First-principles data

Task: estimate the r2SCAN+U result for La$_3$Cr$_4$AmO$_{12}$ (Pm).
Answer: b-axis hole mass m$_h$,b 13 mₑ and hole eff. mass (9° from [10−1]) 32 mₑ

Q: What does r²SCAN give for Ca(AsF6)F (P-1)?
A: The 11 component of the elastic stiffness tensor in Voigt notation is 96.0 GPa, the 12 component of the elastic stiffness tensor in Voigt notation is 21.8 GPa, the 13 component of the elastic stiffness tensor in Voigt notation is 17.9 GPa, the 22 component of the elastic stiffness tensor in Voigt notation is 80.6 GPa, the 23 component of the elastic stiffness tensor in Voigt notation is 46.2 GPa and the 33 component of the elastic stiffness tensor in Voigt notation is 69.7 GPa.

Q: What does r²SCAN give for IrB$_3$ (P-6m2)?
A: The Im ε$_{inter}$ at ħω = 0.5 eV is 42, the Im ε$_{inter}$ at ħω = 0.75 eV is 16, the Im ε$_{inter}$ at ħω = 1 eV is 7.3, the Im ε$_{inter}$ at ħω = 1.25 eV is 5.4, the Im ε$_{inter}$ at ħω = 1.5 eV is 4.5 and the Im ε$_{inter}$ at ħω = 2 eV is 4.8.

Q: What does r²SCAN give for Pt$_6$CdSn (P4/mmm)?
A: The Im ε$_{inter}$ at ħω = 3 eV is 15 and the Im ε$_{inter}$ at ħω = 5 eV is 6.4.

Task: estimate the r²SCAN result for Ti$_2$Mn$_2$Ir$_2$GaAl (C222).
Answer: linear pressure coefficient of E$_g$ -3.5 meV/GPa, theoretical bandgap volume deformation potential α$_V$ 0.59 eV, theoretical slope of the minimum direct gap vs. ln(V/V$_0$) 1.09 eV, volume scaling exponent of the magnetic moment 0.81 and bulk modulus of elasticity 168 GPa

Task: estimate the r²SCAN result for Sc4ZnGaAl2 (R-3m).
Answer: volume 18.9 Å³ per atom

Task: estimate the r2SCAN+rVV10 result for Ba$_3$Ag$_2$S$_4$ (C2/m).
Answer: 46 component of the elastic stiffness tensor in Voigt notation 3.4 GPa

Q: What does r²SCAN give for Ca$_2$CuAg (P2$_1$/m)?
A: The nearest-neighbour bond length d(Cu–Ag) is 2.64 Å and the nearest-neighbour bond length d(Ca–Ag) is 3.09 Å.

Task: estimate the r2SCAN+rVV10 result for Sr$_2$Pd$_3$PtBi$_4$ (P-4m2).
Answer: ΔE$_f$ -0.62 eV/atom

Q: What does r²SCAN give for TlBaSrCa$_2$Cu$_3$O$_9$ (Pm)?
A: The electronic density of states N(E$_F$) with SO coupling is 0.16 per eV per atom.

Task: estimate the r²SCAN result for Sc2NbAlB8 (P6/mmm).
Answer: shortest B–B bond length 1.78 Å, nearest-neighbour bond length d(Al–B) 2.39 Å, nearest-neighbour bond length d(Nb–B) 2.46 Å and nearest-neighbour bond length d(Sc–B) 2.48 Å

Q: What does r²SCAN give for LaFe$_2$Ga$_9$ (P6/mmm)?
A: The ΔE$_f$ is -0.23 eV/atom.

Q: What does r²SCAN give for La$_3$OsO$_7$ (Cmcm)?
A: The G is 66.1 GPa, the Young's modulus (Y) is 169 GPa, the Poisson's ratio σ is 0.28, the density ρ is 7.43 g/cm³, the bulk modulus of elasticity is 121 GPa and the A^U is 0.45.

Task: estimate the r²SCAN result for BaAuGe (P-6m2).
Answer: per-atom electron population of the occupied Ba(5p) states 6.0, Ba 5p-band center vs. E$_F$ (occupied states) -13.43 eV, per-atom electron population of the occupied Au(5d) states 9.7, Au 5d-band center vs. E$_F$ (occupied states) -4.59 eV, per-atom electron population of the occupied Ge(4s) states 1.7 and Ge 4s-band center vs. E$_F$ (occupied states) -7.96 eV

Q: What does r2SCAN+rVV10 give for Na2(NH3)3BC3N3 (Cmc21)?
A: The per-atom electron population of the occupied B(2p) states is 2.7, the band center ε_2p − E$_{VBM}$ of occupied B states is -5.45 eV, the per-atom electron population of the occupied C(2p) states is 2.3, the band center ε_2p − E$_{VBM}$ of occupied C states is -5.30 eV, the per-atom electron population of the occupied N(2p) states is 4.0 and the band center ε_2p − E$_{VBM}$ of occupied N states is -5.61 eV.

Task: estimate the r²SCAN result for ThFe$_2$Ge$_2$ (I4/mmm).
Answer: magnetic moment per atom 0.00 Bohr magnetons per atom

Task: estimate the r²SCAN result for Ca$_2$MgZnN (P4/mmm).
Answer: Re ε$_r$ at 633 nm wavelength 0.89 and imaginary part of the dielectric function at 633 nm 2.6

Task: estimate the r²SCAN result for SrFeRhGe$_2$ (I-4m2).
Answer: per-atom electron population of the occupied Fe(3d) states 6.7, Fe 3d-band center vs. E$_F$ (occupied states) -2.71 eV, per-atom electron population of the occupied Rh(4d) states 8.5, Rh 4d-band center vs. E$_F$ (occupied states) -2.82 eV, per-atom electron population of the occupied Ge(4s) states 1.5 and Ge 4s-band center vs. E$_F$ (occupied states) -8.98 eV

Task: estimate the r2SCAN+rVV10 result for diphosphorus trisulfide (P2$_1$/c).
Answer: 11 component of the elastic stiffness tensor in Voigt notation 27.4 GPa, 12 component of the elastic stiffness tensor in Voigt notation 1.4 GPa, 13 component of the elastic stiffness tensor in Voigt notation 26.4 GPa, 22 component of the elastic stiffness tensor in Voigt notation 25.4 GPa, 23 component of the elastic stiffness tensor in Voigt notation 10.9 GPa and 33 component of the elastic stiffness tensor in Voigt notation 110 GPa

Q: What does r2SCAN shifted to the HSE06 gap give for Pb$_2$OF$_2$ (P4$_2$/nmc)?
A: The refractive index in the long-wavelength limit is 2.00, the ion-clamped dielectric constant is 4.00, the refractive index at 589 nm is 2.07, the long-wavelength Δn is 0.022, the birefringence Δn at 589 nm is 0.023 and the constringence is 21.

Task: estimate the r²SCAN result for ZrTi3Ni2 (C2/m).
Answer: maximum ρλ over the transport axes 25.2 ×10⁻¹⁶ Ω m² and transport spin polarization 13 %

Task: estimate the r²SCAN result for CaNi$_2$B (P6$_2$22).
Answer: unscreened Drude plasma energy 2.57 eV, minimum unscreened plasma energy over polarizations 2.32 eV, energy of the lowest-lying plasmon 11.28 eV, plasmonic quality factor −ε$_1$/ε$_2$ at 633 nm 0.36, solar energy absorption of an opaque layer 39 % and visible light transmittance of a 10 nm film 27 %

Q: What does r²SCAN give for RbCa$_2$IO$_6$ (Pnnm)?
A: The theoretical lowest direct bandgap is 3.54 eV and the theoretical E$_g$^SOC is 3.54 eV.

Task: estimate the r²SCAN result for Sr$_3$Al$_2$WO$_9$ (P-3m1).
Answer: electron effective mass m$_n$* (density of states) 1.8 mₑ, N$_c$ at 300 K 6.1e+19 cm^-3, energy offset of the second conduction band from the first 0.07 eV, effective mass of holes 1.6 mₑ, valence-band density-of-states effective mass 1.9 mₑ and effective density of states in the valence band at 300 K 6.6e+19 cm^-3

Q: What does r²SCAN give for Sr$_2$Mg$_2$Zn (C2/c)?
A: The ΔE$_f$ is -0.09 eV/atom.

Q: What does r²SCAN give for L21 YbPd$_2$Sn?
A: The σ$_{abs}$/V for a small spherical nanoparticle in water at λ = 400–700 nm is 28 μm²/μm³ and the σ$_{abs}$/V for a small spherical nanoparticle in water at λ = 700–1350 nm is 7.1 μm²/μm³.

Q: What does r²SCAN give for Hf7Sb2As2 (Imm2)?
A: The maximum ρλ over the transport axes is 29.7 ×10⁻¹⁶ Ω m².

Task: estimate the r2SCAN shifted to the HSE06 gap result for NdCuS$_2$ (P2$_1$/c).
Answer: refractive index at 589 nm in a direction 3° from the a axis 3.02, index of refraction at 589 nm almost perpendicular to the ab-plane 3.24 and n (E ∥ b, λ = 589 nm) 3.24

Task: estimate the r²SCAN result for Y$_2$Pd$_4$SnGe$_3$ (P-4m2).
Answer: ΔE$_f$ -0.78 eV/atom

Task: estimate the r²SCAN result for La$_2$RuCu$_3$Ge$_4$ (P-4m2).
Answer: per-atom electron population of the occupied La(5d) states 2.2, La 5d-band center vs. E$_F$ (occupied states) -2.73 eV, per-atom electron population of the occupied La(4f) states 0.2, La 4f-band center vs. E$_F$ (occupied states) -1.94 eV, per-atom electron population of the occupied Ru(4d) states 7.4 and Ru 4d-band center vs. E$_F$ (occupied states) -2.26 eV

Task: estimate the r²SCAN result for Y2Pt4Al3Ge (P-4m2).
Answer: per-atom electron population of the occupied Y(4d) states 2.0, Y 4d-band center vs. E$_F$ (occupied states) -2.72 eV, per-atom electron population of the occupied Pt(5d) states 9.0, Pt 5d-band center vs. E$_F$ (occupied states) -4.15 eV, per-atom electron population of the occupied Al(3p) states 2.2 and Al 3p-band center vs. E$_F$ (occupied states) -3.66 eV

Task: estimate the r²SCAN result for Cs3ErF6 (C2/m, No. 12).
Answer: effective electron mass at 4° to the a* axis 0.45 mₑ, m$_e$* along b 0.48 mₑ and effective mass m$_n$* for electrons 4° away from the c axis 0.56 mₑ